Computed values

NaZnP [P4/nmm], V_Zn center / HSE06 / E(0/-) - E_VBM: 0.04 eV / E_CBM - E(0/-): 1.73 eV / E(-/2-) - E_VBM: 0.15 eV / E_CBM - E(-/2-): 1.62 eV
BaGaF5 [P212121], Sn on Ga's site, in the growth that favours it most / r2SCAN with HSE06 band edges / formation energy (EF = Eg/2): -0.08 eV
Tm3B5O12 [Pmna], V_O center, site multiplicity 4, Wyckoff letter h, frac. coords 0 0.24 0.93 / r2SCAN with HSE06 band edges (remark: further charges may be stable) / ZPL energy for hole capture by the 0 charge state: 4.26 eV / reorganization energy for hole capture by the q = 0 defect: 1.63 eV / ⟨ħω⟩ (h⁺ capture, initial q = 0): 89 meV / Huang–Rhys factor (lower bound) for hole capture in the 0 charge state: 18.4 / crossing-point barrier for nonradiative multiphonon hole capture by the center in charge state 0: 1.06 eV / free-to-bound emission peak (radiative hole capture, initial q = 0): 2.63 eV
1T-hafnium diselenide, Nb_Hf center / r2SCAN+rVV10 with HSE06 band edges / luminescence band width at 300 K for capture of an electron by the defect with charge +1: 0.27 eV
LiAlCl4 [P21/c], (010) surface, ending in Li over Cl / r²SCAN / perpendicular relaxation of the outermost lithium atoms away from the slab's central plane: -0.60 Å
TaCo2B [P21/c], (010) surface, ending in 2 Co over TaB / r²SCAN / E_surf: 3.39 J m-2
AlVO4 (aluminum vanadate) [P-1], Vac_V center, Wyck. 2i, x/a = 0.0, y/b = 0.5, z/c = 0.76 / HSE06 (remark: further charges may be stable) / E(2-/3-) - E_VBM: 3.79 eV / E_CBM - E(2-/3-): 0.93 eV
SrCaZnSbAs [Cmc21], (010) surface, ending in Sr over As, from the bulk band edges / r2SCAN+rVV10 / ionization energy: 2.37 eV